Cr at the coincidence interface of Cu(111) with O-terminated α-Al2O3(0001), one solute atom per 0.72 nm², matched at 13:4 surface cells, rotated by 13.9°, Al2O3 strained by -4.2% and -4.2%
functional: GGA-PBEsol
remark: not checked against measurements; an idealized interface, with no sites tried inside the Al2O3; a lower, rearranged form isn't counted
energy change on moving the solute from a substitutional site in bulk Cu to the most stable segregation site: -3.41 eV

freestanding MgO thin film with (110) surfaces and 10 cation layers derived from the Fm-3m rocksalt structure, 2×2 cell, with 1 × (O replaced by 2 F) on each face per 50 Å² cell
functional: r²SCAN+rVV10
remark: not checked against measurements
average cation Bader charge in cation layer 1 from the surface (averaged over both surfaces): 1.67 e
average cation Bader charge in cation layer 2 from the surface (averaged over both surfaces): 1.66 e
average cation Bader charge in cation layer 3 from the surface (averaged over both surfaces): 1.67 e
average cation Bader charge in cation layer 4 from the surface (averaged over both surfaces): 1.67 e
average cation Bader charge in cation layer 5 from the surface (averaged over both surfaces): 1.67 e

amorphous Al2O3 with 7.2 F per nm², surface Al atom (bonded to F and 3 O; 1.6 Å below the adsorbate-free surface's top heavy atom) beside intact adsorbed ClF3, coverage 0.90 per nm²
functional: r²SCAN on r²SCAN+rVV10 geometries
remark: one small patch, and a learned potential made the glass; the surface is metastable, as it has a lower form; partly dissociated, with a bond stretched by over 18%; a bond of the surface opens
Q_Bader of Al (ground state): 2.49 e
Bader charge on core-ionised Al, counting the hole's positive charge: 2.96 e

amorphous InGaZnO4 of low density (5.24 g/cm³), O atom (neighbours Ga at 1.87 Å (which has 4 O), Ga at 1.94 Å (5 O), Zn at 1.99 Å (4 O)), defect-free, quenched sample 2, 1 eV broadening, energy scale calibrated to ZnO's measured peak
functional: LAK with a full core hole on r²SCAN geometries
remark: such values missed their lab check; a learned potential made the glass
onset energy of the oxygen K-edge NEXAFS spectrum at the 0.25 Mb level: 531.83 eV
center of mass of the O K-edge XAS spectrum between 528 and 548 eV: 538.86 eV
O K-edge XANES peak energy (peak 1 of 4): 533.7 eV
O K-edge absorption peak energy (2nd of 4 peaks): 536.4 eV
hν at O K-edge XAS peak 3 of 4: 541.1 eV
photon energy of the 4th of 4 absorption maxima at the oxygen K edge: 545.4 eV

surface reaction SiHOCH(CH3)2(ad) → CH3CH(CH3)O(ad) + SiH(ad) on Si-terminated TiSi2(021) (C49 phase, axis order a < c < b)
functional: optB88-vdW//rev-vdW-DF2
remark: the same calculation in rev-vdW-DF2 missed its lab check; the surface itself rearranges
forward activation barrier from the adsorbed reactant: 0.25 eV

Zr in place of Hf at the 180° domain wall on (100) in polar orthorhombic (Pca21) HfO2, with the tetragonal pattern kept and the polar layers in register, charge 0, defect at (0.5, 0, 0.5) of the non-polar parent's cell, one defect per 51 Å² of wall, wall moving with oxygen staying in its cation tetrahedron
functional: r²SCAN+rVV10
remark: not checked against measurements; depends on the cell's width
clean-wall barrier for an equal wall area: 0.308 eV

a-In–Ga–Zn–O with cation ratio In:Ga:Zn = 1:3:2, O atom (bonded to 1 In and 2 Ga; to 1 In, 2 Ga and 1 Zn without the defect; 1.55 Å from the defect) at an O vacancy (charge +2; the missing O was bonded to 2 In and 1 Ga; nearest metals Ga at 2.0 Å, Ga at 2.4 Å, In at 2.4 Å, In at 3.0 Å and Ga at 3.0 Å)
functional: HSE06 on r²SCAN geometries
remark: such values missed their lab check; a learned potential made the glass; includes a lasting rearrangement of the glass
¹⁷O QCC (C_Q): 3.92 MHz

peroxide center from intrinsic hole trapping (q = +2) in amorphous indium-gallium-zinc oxide with a metal atom ratio of 1:1:2, on atoms no more than a few Å from an O site at the VB top that originally had Zn–O bonds of 1.82 and 1.91 Å and one In–O bond of 2.14 Å
functional: HSE
remark: a learned potential made the glass; not checked against measurements, and a related check on crystals missed; a single hole may be bound too weakly; one site in one model; its electronic state is unsure
effective U of the defect: -1.16 eV